Crystal; Symmetry; Case; Functional; Remark; Result; measured
Nb10V14InSn7H2; Cmmm; double counting: fixed, bands: pbesol, kelvin: 600; PBEsol+DMFT at 600 K with a fixed double counting, paramagnetic; -; "calculated paramagnetic-phase band gap from dynamical mean-field theory 0.0 eV; DMFT mass enhancement 1.50; DMFT Sommerfeld coefficient Cel/T per formula unit 176.1 mJ/(mol K²); largest screened local moment along one axis from paramagnetic DMFT 0.82 Bohr magnetons; largest unscreened (instantaneous) local moment along one axis within DMFT 2.12 Bohr magnetons"; -
Heusler Fe2TiSn; Fm-3m; -; r2SCAN meta-GGA; -; "density ρ 8.01 g/cm3; energy above the lowest-energy combination of other phases 69 meV per atom; atomisation energy per atom 4.43 eV atom⁻¹; total DOS at the Fermi energy 0.55 per eV per atom"; -
Ga1 Sn1 Ti1; Cmcm; -; r2SCAN meta-GGA; -; cell volume per atom 18.4 Å³ per atom; -
Ga1 O4 Ru1; P21212; -; HSE06 hybrid DFT; -; "maximum local moment m_max 1.51 Bohr magnetons; spontaneous magnetization 0.00 T; energy of the lowest non-ferromagnetic order relative to the ferromagnetic state -160 meV per magnetic atom"; -
fluorite CdF2; Fm-3m; -; diffusion Monte Carlo on cohesion (with LDA's fixed nodes); -; diffusion Monte Carlo cohesive energy 3.45 eV atom⁻¹; cohesive energy = 3.32 eV per atom (heats of formation)
In2 O5 Ru1; C2/m; -; r2SCAN meta-GGA; -; magnetization M 0.00 μB per atom; -
β-Ni2P2O7; -; -; r2SCAN+U; -; "maximum local moment m_max 1.74 Bohr magnetons; spontaneous magnetization 0.00 T; energy of the lowest non-ferromagnetic order relative to the ferromagnetic state -4 meV per magnetic atom"; -
Cu1 In1 O3; Pnma; -; HSE06 hybrid DFT; -; "maximum local moment m_max 1.04 Bohr magnetons; spontaneous magnetization 0.00 T"; -
Al1 Cd1 Sb1 Te1; R3m; light: sun, lifetime: 1, gap: HSE06, bands: semilocal; a photovoltaic cell's simulation (drift-diffusion, with HSE06's gap and AMSET on r2SCAN's bands); -; "solar-to-electric conversion efficiency 19.1 %; open-circuit photovoltage under sunlight 0.94 V; short-circuit current per unit incident power under solar illumination 253 mA/W; FF under sunlight 81 %"; -
Ag1 As3 Sn2; Cc; -; r2SCAN+rVV10; -; enthalpy of formation -0.03 eV atom⁻¹; -
F2 Ni14 O13; P-3m1; -; the RPA on the spins' coupling (on r2SCAN+U's orbitals); -; RPA energy gain of ferromagnetic over antiparallel alignment -106 meV per magnetic atom; -
P3 Sc2 Y2 Zr1; P21/c; -; r2SCAN+rVV10; the magnetic order is undecided; "maximum local moment m_max 0.11 Bohr magnetons; spontaneous magnetization 0.03 T; unsigned degree of spin polarisation at EF 5 %; energy of the lowest non-ferromagnetic order relative to the ferromagnetic state 1 meV per magnetic atom"; -
Ti4Mo; Fmmm; -; r2SCAN meta-GGA; -; cell volume per atom 17.0 Å³ per atom; -
La3NiAlSe7; P63; -; HSE06 hybrid DFT; -; calculated VBM–CBM gap 2.43 eV; -
Fe1 Mg1 Ni1 Se4 Sn1; Pma2; -; r2SCAN+rVV10; -; enthalpy of formation -0.59 eV atom⁻¹; -
WNi3P5; Pm; -; r2SCAN+rVV10; -; enthalpy of formation -0.46 eV atom⁻¹; -